Computed values

In-Ga-Zn oxide (amorphous, 2:1:1 metal atomic ratio), In atom (neighbours O at 2.07, 2.09, 2.15, 2.17 and 2.24 Å; nearest metal Ga at 3.14 Å; 3.64 Å from the defect) at an O vacancy (charge +2; the missing O was bonded to 2 Ga and 1 Zn; nearest metals Ga at 1.8 Å, Zn at 1.9 Å, Ga at 2.7 Å, Ga at 2.7 Å and Ga at 3.4 Å)
functional: r²SCAN
remark: such values missed their lab check, which had only other elements; a learned potential made the glass
quadrupole coupling constant C_Q of ¹¹⁵In: -162 MHz
EFG asymmetry parameter η: 0.60

atomic tungsten adsorbed on the Si-terminated (112) surface of tetragonal WSi2 with 12.1 preadsorbed silicon atoms per nm², 1.24 nm² cell
functional: optB88-vdW//rev-vdW-DF2
remark: the same calculation in rev-vdW-DF2 missed its lab check on clean surfaces; the surface itself rearranges; the layer rearranges into a higher form than its reference, and a lower one may exist
formation energy with respect to W(s): 0.15 eV
change in E_ads with respect to the pristine surface (positive = less strongly bound): -1.29 eV

surface-bound N(CH3)2 on aluminum-terminated NiAl(100)
functional: optB88-vdW//rev-vdW-DF2
remark: the same calculation in rev-vdW-DF2 missed its lab check
formation energy (gas-phase references: CH4, NH3, H2): 0.29 eV

low quartz (SiO2), (K(i)–Ga(Si)) defect complex, in its lowest form at each charge
functional: r²SCAN
remark: depends on the cell's size; not checked against measurements
defect relaxation volume for q = 0: 45.6 Å3
dE_f/dε for biaxial strain in the (001) plane, tension positive, q = 0: -220 meV/%
strain sensitivity of the defect formation energy under [100] uniaxial tensile stress, signed minimum over orientations (q = 0): -133 meV/%
strain derivative of the defect formation energy for uniaxial stress along [100] (tensile strain positive), charge state 0, maximum over defect orientations: -66 meV/%

reaction NH3* → NH2* + H* on Ru/Si-terminated CsCl-type RuSi(110) precovered with 6.2 N per nm², 0.97 nm² cell
functional: rev-vdW-DF2
remark: this method missed its lab check on clean surfaces' barriers; the surface itself rearranges; an adsorbed state may be short-lived
activation barrier for the back reaction starting from separately adsorbed products: 0.80 eV

cubic Y2O3, Sb(Y) center, charge +1, spin 1/2, on the Y site with 6 O at a mean 2.28 Å, about C3 symmetry, nucleus: Y with 6 O at 2.24 to 2.36 Å, 3.52 Å from the atom with the most spin, mean of 3 alike
functional: HSE06
remark: this charge is never the stable one; the isotropic part lacks core polarization
smallest-magnitude principal component of A(⁸⁹Y): -1.08 MHz
intermediate-magnitude principal component of A(⁸⁹Y): -1.29 MHz
largest-magnitude principal component of A(⁸⁹Y): -1.49 MHz

rutile GeO2, (Sb(Ge)–Al(Ge)) defect complex, charge 0
functional: r²SCAN
remark: such values missed their lab check
initial-state Ge 2p core-level binding energy shift relative to the pristine crystal for an atom 4.2 Å from the defect center: -0.24 eV
initial-state Ge 2p core-level binding energy shift relative to the pristine crystal for an atom 4.4 Å from the defect center: 0.18 eV

gas-phase dissociative electron attachment e⁻ + Ru(CO)4(NCMe) → Ru(CO)3(NCMe)⁻ (rearranged) + CO, NCMe: acetonitrile
functional: PBE0-D3(BJ)//ωB97X-D3(BJ)
remark: not checked against measurements
thermochemical reaction threshold ΔE(0 K): 0.10 eV

N2O at the mono-Cl-terminated Si(111) surface, one Cl per topmost Si, coverage 0.87 per nm², intact
functional: r2SCAN+rVV10
remark: not checked against measurements
Ead (negative values indicate attraction to the surface): -0.15 eV

AlN, (V(N)–Zn(Al)) defect complex, charge -2, atom: Zn with 3 N at 2.07 to 2.20 Å and 1 Al at 2.62 Å, part of the defect
functional: r2SCAN ΔSCF
remark: such values missed their lab check, which had only other elements
Zn 2p binding energy minus that of zinc substituting for aluminum in charge state -1: -0.51 eV
initial-state term of ΔEB(Zn 2p) (reference: Zn on the Al site, defect charge -1): 0.04 eV
final-state component of the Zn 2p CLS (vs. Zn_Al with q = -1): -0.55 eV

fluorinated m-ZrO2(-111) with 18.0 F/nm², reaction Zr(OCH3)3* + F* + Si(CH3)3(OCH3)(g) → Zr(OCH3)4* + SiF(CH3)3(g) at a top Zr atom (originally bonded to 6 F; already out on the surface, 6.4 Å from its lattice site), in a rebuilt form of the surface, 1.33 nm² cell
functional: r2SCAN+rVV10
remark: not checked against measurements; includes a rearrangement of the surface; the surface has many rebuilt forms, and lower ones may exist; the surface is metastable, as it has a lower form
reaction energy of ligand uptake: -0.20 eV

amorphous In-Ga-Zn oxide (In:Ga:Zn = 2:3:1), O atom (bonded to 1 In, 2 Ga and 1 Zn; 3.31 Å from the defect) at an O vacancy (charge +2; the missing O was bonded to 1 In, 1 Ga and 1 Zn; nearest metals Zn at 1.7 Å, Ga at 1.9 Å, In at 2.3 Å, Ga at 3.5 Å and Ga at 3.8 Å)
functional: r²SCAN
remark: not checked against measurements; a learned potential made the glass; without the cell's charged background, about 0.2 eV higher per unit of positive charge; with the core hole its sign may differ
ΔEB(O 1s, initial state) with respect to the pristine-film O average: 1.07 eV
O 1s binding energy shift in the initial-state approximation, relative to the same atom without the defect: 0.40 eV